- gas-phase dissociation PH2(OEt) → PH(OEt) + H: PBE0-D3(BJ)//ωB97X-D3(BJ) (remark: not checked against measurements) bond dissociation energy D_0 3.17 eV